DFT results

La3YS6 (space group P3m1) by PBEsol (remark: without LO-TO splitting) → highest Γ-point phonon frequency 294 cm⁻¹
silver sesquioxide (space group Fdd2), ε_biax = -1% in the (100) plane by MACE-MPA-0 (machine-learned potential) (remark: without LO-TO splitting) → highest Γ-point phonon frequency 486 cm⁻¹
CsRbH2S2 (space group Pm), ε_biax = +1.5% in the (100) plane by PET-OMat-S (machine-learned potential) (remark: without LO-TO splitting) → highest Γ-point phonon frequency 2601 cm⁻¹
Ga2AlBP4 (space group R3m), ε_biax = -1.5% in the (11-20) plane by PBEsol (remark: without LO-TO splitting) → highest Γ-point phonon frequency 737 cm⁻¹
WMoIrCu (space group Pmmm) by r2SCAN (remark: without LO-TO splitting) → highest Γ-point phonon frequency 234 cm⁻¹
BeHgS2 (space group Pmc21) by PET-OMAD-S (machine-learned potential) (remark: without LO-TO splitting) → highest Γ-point phonon frequency 571 cm⁻¹
InAlTe2 (space group I4/mcm) by r2SCAN (remark: without LO-TO splitting) → highest Γ-point phonon frequency 344 cm⁻¹
MoNi3 (space group Pmmn) by SevenNet-0 (machine-learned potential) (remark: without LO-TO splitting) → highest Γ-point phonon frequency 261 cm⁻¹
SrZn3Ag2 (space group P6/mmm) by PBEsol (remark: without LO-TO splitting) → highest Γ-point phonon frequency 190 cm⁻¹
LaAgPt2Zn2 (space group Cccm), at the lattice parameters of LaAgPt2Al2 by PBEsol (remark: without LO-TO splitting) → highest Γ-point phonon frequency 262 cm⁻¹
CaRu2Al3 (space group P4/mmm) by PBEsol (remark: without LO-TO splitting) → highest Γ-point phonon frequency 374 cm⁻¹
TlMgYCl6 (space group P312) by vdW-DF2 (remark: without LO-TO splitting) → highest Γ-point phonon frequency 267 cm⁻¹
SrAgO2 (space group P4/mmm), +1.6% uniaxial strain along [001] by HISS (remark: without LO-TO splitting) → highest Γ-point phonon frequency 579 cm⁻¹
AuBGeO4 (space group I-4) by PBEsol (remark: without LO-TO splitting) → highest Γ-point phonon frequency 911 cm⁻¹
ScBrI2 (space group C2/m) by rVV10 (remark: without LO-TO splitting) → highest Γ-point phonon frequency 250 cm⁻¹
SnPtMo2S8 (space group P-6m2) by GFN1-xTB (tight binding) (remark: doubtful: it relaxed to a cell whose proportions differ from the given one's by over 8%; without LO-TO splitting) → highest Γ-point phonon frequency 372 cm⁻¹
Ga4AlN2As3 (space group R3m) by PBEsol (remark: without LO-TO splitting) → highest Γ-point phonon frequency 603 cm⁻¹
SnGe3 (space group P-4m2) by PBEsol (remark: without LO-TO splitting) → highest Γ-point phonon frequency 254 cm⁻¹
Be4S3O (space group P-43m) by r2SCAN (remark: without LO-TO splitting) → highest Γ-point phonon frequency 713 cm⁻¹
MgHg4Te5 (space group R3m) by PET-MAD-S 1.6 (machine-learned potential) (remark: without LO-TO splitting) → highest Γ-point phonon frequency 261 cm⁻¹
CaPtGeSi2 (space group I4mm) by PET-OMat-S (machine-learned potential) (remark: without LO-TO splitting) → highest Γ-point phonon frequency 338 cm⁻¹
KRb2BP2 (space group I4/mmm) by PET-OMat-S (machine-learned potential) (remark: without LO-TO splitting) → highest Γ-point phonon frequency 1097 cm⁻¹
SrMgZnGa2 (space group I-4m2), at 3 GPa by HISS (remark: without LO-TO splitting) → highest Γ-point phonon frequency 262 cm⁻¹
PdP2O6 (space group Pmna), +3% uniaxial strain along [100] by HSE06 (remark: without LO-TO splitting) → highest Γ-point phonon frequency 1225 cm⁻¹
CaN2Cl2 (space group C2/m), ε_biax = +0.8% in the (001) plane by rVV10 (remark: without LO-TO splitting) → highest Γ-point phonon frequency 2311 cm⁻¹
In2AlGaSe4 (space group C2) by r2SCAN (remark: without LO-TO splitting) → highest Γ-point phonon frequency 380 cm⁻¹
Au3Cd2 (space group I4/mmm) by r2SCAN (remark: without LO-TO splitting) → highest Γ-point phonon frequency 133 cm⁻¹
Sc4AsP2Te (space group Cmmm) by HSE06 (remark: without LO-TO splitting) → highest Γ-point phonon frequency 307 cm⁻¹
Cu6S2Se (space group I4/mmm) by PBEsol (remark: without LO-TO splitting) → highest Γ-point phonon frequency 281 cm⁻¹
BaSrTa2N2Se4 (space group I4mm) by SevenNet-0 (machine-learned potential) (remark: without LO-TO splitting) → highest Γ-point phonon frequency 1057 cm⁻¹
Ti2Ni (space group I4/mmm), +1.2% biaxial strain in the (001) plane by EAM (force field) (remark: without LO-TO splitting) → highest Γ-point phonon frequency 276 cm⁻¹
InGaAsSb (space group Cc) by PBEsol (remark: without LO-TO splitting) → highest Γ-point phonon frequency 246 cm⁻¹